Crystal & System & Method & Remark & O K-edge XANES peak height (absolute cross section, peak 1 of 4) [Mb] & σ_peak (O K-edge, 2nd of 4 peaks) [Mb] & σ_peak (O K-edge XAS, peak 3 of 4) [Mb] & σ_peak (O K-edge, peak 4 of 4) [Mb] \\
\hline
reduced-density amorphous InGaZnO4 (ρ = 5.53 g cm⁻³) & O atom (neighbours Zn at 1.95 Å (which has 4 O), Zn at 1.95 Å (4 O), Zn at 2.02 Å (4 O), Zn at 2.04 Å (4 O); 3.45 Å from the defect) at an O vacancy (charge 0; the missing O was bonded to 1 In, 1 Ga and 1 Zn; nearest metals Zn at 1.4 Å, Ga at 1.7 Å, In at 1.9 Å, Zn at 2.8 Å and Zn at 3.4 Å), 1 eV line broadening, absolute energy scale set by the measured peak of ZnO & LAK with a full core hole on r2SCAN geometries & not checked against measurements; a learned potential made the glass & 1.06 & 1.04 & 0.60 & 0.46 \\